Calculations on CsSc2SnTe2 (space group P-3m1, no. 164) with DFT (r2SCAN) yield a B_0 of 37 GPa.

Calculations on Ta6W5SnSb (space group P4mm, no. 99) with DFT (PBEsol) yield a formation energy of -0.06 eV/atom.

With r2SCAN+rVV10, we obtain for LaScSe3 (space group Cmcm) (no spin) a calculated band-gap energy of 0.46 eV.

Calculations on Rb8HBr4F3 (space group R-3m) with r2SCAN+rVV10 yield a net magnetic moment μ of 0.00 μB/atom.

Calculations on PbS3 (space group P21/m) with r2SCAN+rVV10 yield a net magnetic moment μ of 0.00 μB/atom.

With DFT (r2SCAN), we obtain for Co7Pt3 (space group C2/m, no. 12) a shear modulus G of 95 GPa and a modulus of elasticity of 247 GPa.

Calculations on EuIn14SiTe8Se16 (space group P1, no. 1) with r2SCAN+rVV10 yield a density of 5.06 g/cc and a crystal binding energy relative to isolated atoms of 3.30 eV/atom.

Calculations on NaTiBi (space group I4/mmm, no. 139) (face: (0 0 1)) with a learned potential, on slabs that it relaxed and DFT didn't yield an area-weighted surface energy of the Wulff shape (MLIP-relaxed slabs, no DFT relaxation) of 0.50 J m⁻², a relative area of the predominant {hkl} family on the equilibrium crystal shape (ECS), from MLIP-optimized slabs without DFT reoptimization of 51 %, a Wulff shape flatness (MLIP-relaxed slabs, no DFT relaxation) of 2.37, an equilibrium morphology elongation (slabs optimised with an ML potential, not with DFT) of 1, a sphericity of the equilibrium crystal shape from slabs relaxed with a machine-learning potential rather than DFT of 0.81 and a relative area of the {001} form in the equilibrium morphology (slabs optimised with a machine-learning force field, not by DFT) of 51 %.